Computed values

Ni3Ti-type TiPd₃ by DFT (r2SCAN) → bulk modulus B_0 198 GPa